Formula & Space group & Case & Method & Theoretical band gap [eV] \\
\hline
orthorhombic RbO & Immm, No. 71 & - & DSH & 5.88 \\
Pd2Si3 & P63/mmc & +1.2% uniaxial strain along [0001] & rev-vdW-DF2 & 0.00 \\
indium orthovanadate-III & - & +2.25% shear strain between [010] and [001] & HSE & 4.83 \\
monoclinic Cs$_{2}$Au$_{2}$Te$_{5}$Se & C2, No. 5 & - & HSE & 1.34 \\